r2SCAN meta-GGA gives hexagonal Pt3Zr2Hf3 (P63/mcm) a mean interband ε2 from 800 to 2500 nm of 34. r2SCAN meta-GGA gives Mn3RhP2 (Pmc21) a magnetisation of 0.63 T and a spin polarisation at Fermi level of 18 %. r2SCAN meta-GGA predicts that orthorhombic Ru5CrSc6 (Cmmm) has a states at the Fermi level per eV per atom of its element (Sc 3d) of 0.44, a states at the Fermi level per eV per atom of its element (Cr 3d) of 0.20 and a states at the Fermi level per eV per atom of its element (Ru 4d) of 0.31. r²SCAN+rVV10 gives NaCl-type BiTb a states at the Fermi level per eV per atom of its element (Tb 5d) of 0.14, a states at the Fermi level per eV per atom of its element (Bi 6s) of 0.001 and a states at the Fermi level per eV per atom of its element (Bi 6p) of 0.087. r2SCAN meta-GGA predicts that tetragonal AlTlK2O4 (I-4) has a field gradient Vzz (Tl) of 16.9 ×10²¹ V/m², a field gradient's asymmetry (Tl) of 0.00, a field gradient Vzz (Al) of 1.42 ×10²¹ V/m², a field gradient's asymmetry (Al) of 0.00, a quadrupole coupling size (Al) of 5.05 MHz and a highest NQR line (Al) of 1.51 MHz. r2SCAN meta-GGA predicts that cubic Pa2Ce2O7 (Fd-3m) has a net magnetic moment of 0.00 μB/atom. r2SCAN meta-GGA gives trigonal SnAl2SrSi (P3m1) a formation energy of -0.31 eV/atom. r2SCAN meta-GGA gives tetragonal NiUC2 (P4/nmm) a mean interband ε2 from 800 to 2500 nm of 35. r2SCAN meta-GGA predicts that MgZnSeS (P3m1) has a quadrupole coupling size (S) of 5.46 MHz and a highest NQR line (S) of 2.73 MHz. r2SCAN meta-GGA predicts that rhombohedral Os3Ba2KO12 (R-3m) has a spin polarisation of current of -100 %. r²SCAN+rVV10 predicts that orthorhombic Au2Sr2Sb (Immm) has a bulk modulus of 55 GPa. r2SCAN meta-GGA gives tetragonal ZrGeAs (P4/nmm) a shear modulus of 69.0 GPa, a Young's modulus of 173 GPa, a Poisson ratio of 0.25, a density of 6.98 g/cm³, a hydrostatic bulk modulus of 117 GPa and a universal anisotropy index of 0.75. r2SCAN meta-GGA predicts that monoclinic In3Zn2Ti4 (C2/m) has a largest spin moment within a sphere of 1.01 μB. r2SCAN meta-GGA predicts that triclinic CuKHF6 (P1) has a field gradient Vzz (K) of 1.39 ×10²¹ V/m², a field gradient's asymmetry (K) of 0.93, a quadrupole coupling size (K) of 2.02 MHz, a highest NQR line (K) of 1.15 MHz, a field gradient Vzz (Cu) of -3.72 ×10²¹ V/m² and a field gradient's asymmetry (Cu) of 0.09. r²SCAN+rVV10 predicts that Cs3Ge2Br4Cl3 (Imm2) has a nearest neighbours (Ge–Br) of 2.59 Å, a nearest neighbours (Ge–Cl) of 2.63 Å and a nearest neighbours (Cs–Br) of 3.59 Å. r2SCAN meta-GGA gives monoclinic Rh7La3As4 (C2/m) a mean Bader charge (La) of 1.53 e, a mean Bader charge (Rh) of -0.43 e and a mean Bader charge (As) of -0.38 e. r2SCAN meta-GGA predicts that tetragonal Al4Ni3Fe (P4/mmm) (remark: With all its spins parallel, the crystal lies 29 meV per spin above this order in r2SCAN, which is far less than in the model. So its spins don't follow the model, and none of these values can be relied on) has a mean spins with what they induce (Fe) of 2.18 μB. r2SCAN meta-GGA predicts that orthorhombic U2La2S9 (Pmma) has a site moments (U) of 1.76 μB. r2SCAN meta-GGA predicts that Co4PdIn5 (P4/mmm) has a states at the Fermi level per eV per atom of its element (Pd 4d) of 0.19, a states at the Fermi level per eV per atom of its element (Co 3d) of 0.74, a states at the Fermi level per eV per atom of its element (In 5s) of 0.026 and a states at the Fermi level per eV per atom of its element (In 5p) of 0.16. r²SCAN+rVV10 gives RbBiBeS3 (P21/m) a nearest neighbours (Be–S) of 2.10 Å, a nearest neighbours (Bi–S) of 2.62 Å and a nearest neighbours (Rb–S) of 3.31 Å. r²SCAN+rVV10 gives tetragonal ZrSe2 (I4/m) an electron mass (in the ab plane) of 4.7 m_e and an electron mass (along c) of 0.26 m_e. r2SCAN meta-GGA gives trigonal IrZnAsO6 (P-31c) a quadrupole coupling size (As) of 22.2 MHz, a highest NQR line (As) of 11.1 MHz, a field gradient Vzz (O) of -10.0 ×10²¹ V/m², a field gradient's asymmetry (O) of 0.45, a quadrupole coupling size (O) of 6.19 MHz and a highest NQR line (O) of 1.79 MHz. r²SCAN+rVV10 predicts that cubic AuSrBaP (F-43m) has a bulk over shear modulus of 1.82, a longitudinal sound speed of 3.49 km/s, a transverse sound speed of 1.97 km/s, a mean sound speed of 2.19 km/s, a Debye temperature of 214 K and a minimum lattice thermal conductivity of 0.45 W/(m K). r2SCAN meta-GGA predicts that MgRh2P (Cmcm) has an absorption of a small sphere in water (400 to 700 nm) of 17 μm²/μm³ and an absorption of a small sphere in water (700 to 1350 nm) of 8.9 μm²/μm³.